Simulation summary

Within r²SCAN on r²SCAN+rVV10 geometries, a free-standing (110) film of 8 cation layers cut from polar orthorhombic (Pca21) ZrO2 (polar axis c, at -3% biaxial strain, bare) (remark: not checked against measurements) is found to have an E_rel of the parent bulk at equal strain (ref. unstrained bulk m-phase, P21/c) of 146.6 meV per cation.
Within r²SCAN on r²SCAN+rVV10 geometries, an unsupported 8-cation-layer Hf0.5Zr0.5O2 (100) slab cleaved from the tetragonal P42/nmc phase (indexed on a 3.6 × 3.6 × 5.2 Å cell, Hf and Zr in alternate planes, at -1.5% biaxial strain, bare) (remark: not checked against measurements) is found to have an E_rel of the parent bulk at equal strain (ref. unstrained bulk m-phase, P21/c) of 135.0 meV per cation.
Within one-shot HSE06 on r²SCAN+rVV10 orbitals and geometries, an isolated slab with 6 metal-atom layers built from bulk ferroelectric Pca21 HfO2 in the (001) orientation (polar axis c, at +3% biaxial strain, bare, faces named by its polarization as cut) (remark: not checked against measurements) is found to have an E_rel of the parent bulk at equal strain (ref. unstrained bulk m-phase, P21/c) of 149.2 meV per cation.